Computed values

crystal	space group	case	functional	work of adhesion to Pt(111) from a machine-learning potential (structure relaxed with the potential, not with DFT) [J/m²]	MLIP wetting ratio with Pt(111) (MLIP-relaxed structure, no DFT relaxation)	MLIP interfacial energy with Pt(111) (MLIP-relaxed geometry, no DFT relaxation) [J/m²]
wurtzite zinc oxide	P6$_3$mc	partner: Pt(111)	a learned potential, on a structure that it relaxed and DFT didn't	1.35	0.31	2.07
Tl$_3$Sr$_2$YO$_8$	P2$_1$/m	partner: Pt(111)	a learned potential, on a structure that it relaxed and DFT didn't	2.14	0.49	1.19